First-principles data

Compound & Space group & Functional & Bulk modulus K [GPa] \\
\hline
BaCdTl & No. 194 & r2SCAN & 28 \\
Hg3ReO6 & P-1 & r2SCAN+rVV10 & 34 \\